Computed values

Mg4P2O in I4/mmm; r²SCAN; nearest neighbours (Mg–O): 2.01 Å; nearest neighbours (Mg–P): 2.56 Å
ordered Rb0.5Li0.5PbBr3 in R3; r2SCAN+rVV10; nearest neighbours (Li–Br): 2.80 Å; nearest neighbours (Pb–Br): 2.95 Å; nearest neighbours (Rb–Br): 3.27 Å
Zn4LaCa2Si4 in Immm; r²SCAN; nearest neighbours (Si–Si): 2.37 Å; nearest neighbours (Zn–Si): 2.38 Å; nearest neighbours (Ca–Si): 3.18 Å; nearest neighbours (La–Zn): 3.20 Å
LaAs5 in P21/m; r²SCAN; nearest neighbours (As–As): 2.43 Å; nearest neighbours (La–As): 3.02 Å
Ga3Ti4Zr2C3 in C2/c; r²SCAN; nearest neighbours (Ti–C): 2.10 Å; nearest neighbours (Zr–C): 2.30 Å; nearest neighbours (Ga–Ga): 2.77 Å
ZnMg12Ca16 in Cm; r²SCAN; nearest neighbours (Mg–Mg): 3.07 Å; nearest neighbours (Mg–Zn): 3.13 Å; nearest neighbours (Ca–Zn): 3.22 Å; nearest neighbours (Ca–Mg): 3.38 Å; nearest neighbours (Ca–Ca): 3.47 Å
C3H10N10O in P-1; r2SCAN+rVV10; nearest neighbours (H–N): 1.01 Å; nearest neighbours (C–H): 1.09 Å; nearest neighbours (O–N): 1.27 Å; nearest neighbours (N–N): 1.28 Å; nearest neighbours (C–N): 1.32 Å
Sn9Ni4Mg11 in Cmmm; r²SCAN; nearest neighbours (Ni–Sn): 2.54 Å; nearest neighbours (Mg–Ni): 2.66 Å; nearest neighbours (Mg–Sn): 2.94 Å; nearest neighbours (Mg–Mg): 3.00 Å
C20H13ClO2S in P-1; r2SCAN+rVV10; nearest neighbours (C–H): 1.08 Å; nearest neighbours (C–O): 1.36 Å; nearest neighbours (C–C): 1.38 Å; nearest neighbours (O–S): 1.49 Å; nearest neighbours (C–Cl): 1.74 Å
Pt2ScSi in Cmcm; r²SCAN; nearest neighbours (Pt–Si): 2.43 Å; nearest neighbours (Sc–Si): 2.77 Å
Ca7PoBr12 in R-3; r2SCAN+rVV10; nearest neighbours (Ca–Br): 2.83 Å; nearest neighbours (Ca–Po): 3.15 Å
Zn2Ag2Sc in Cm; r²SCAN; nearest neighbours (Ag–Zn): 2.51 Å; nearest neighbours (Zn–Zn): 2.57 Å; nearest neighbours (Sc–Zn): 2.79 Å
C12H2Cl2N8O14 in P21/c; r2SCAN+rVV10; nearest neighbours (H–O): 1.00 Å; nearest neighbours (O–N): 1.21 Å; nearest neighbours (N–N): 1.28 Å; nearest neighbours (C–O): 1.31 Å; nearest neighbours (C–N): 1.37 Å; nearest neighbours (C–C): 1.38 Å
PtLa6As2 in P-62m; r2SCAN+rVV10; nearest neighbours (La–Pt): 2.98 Å; nearest neighbours (La–As): 3.19 Å
RbBaCO3F in P-6m2; r²SCAN; nearest neighbours (C–O): 1.29 Å; nearest neighbours (Ba–F): 2.53 Å; nearest neighbours (Rb–O): 3.16 Å
AuAgCu2 in Cm; r²SCAN; nearest neighbours (Cu–Cu): 2.51 Å; nearest neighbours (Cu–Au): 2.67 Å; nearest neighbours (Cu–Ag): 2.68 Å
Pt5Ba12P in C2/m; r2SCAN+rVV10; nearest neighbours (Ba–Pt): 3.11 Å; nearest neighbours (Ba–P): 3.14 Å
KSi in P-43n; r²SCAN; nearest neighbours (Si–Si): 2.41 Å; nearest neighbours (K–Si): 3.32 Å
La2Np2O9 in P-1; r2SCAN+U; nearest neighbours (Np–O): 1.84 Å; nearest neighbours (La–O): 2.40 Å
LaInPo2 in Amm2; r2SCAN+rVV10; nearest neighbours (In–Po): 2.95 Å; nearest neighbours (La–In): 3.35 Å
CoFe5 in C2/m; r²SCAN; nearest neighbours (Fe–Co): 2.44 Å; nearest neighbours (Fe–Fe): 2.46 Å
SnSc6As2Se3 in C2/m; r²SCAN; nearest neighbours (Sc–As): 2.69 Å; nearest neighbours (Sc–Se): 2.73 Å; nearest neighbours (Sc–Sn): 2.82 Å
Al2Ni9Sb in P4/mmm; r²SCAN; nearest neighbours (Ni–Al): 2.48 Å; nearest neighbours (Ni–Ni): 2.48 Å; nearest neighbours (Ni–Sb): 2.54 Å
Y8Ge5As in I-4; r²SCAN; nearest neighbours (Y–Ge): 2.88 Å; nearest neighbours (Y–As): 2.89 Å